| Crystal | Space group | System | Functional | Computed energy band gap [eV] |
|---|---|---|---|---|
| tetragonal ordered Hf0.25Zr0.5Ti0.25O2 | I-42m | +1% biaxial strain in the (001) plane | HSE06 hybrid DFT | 5.20 |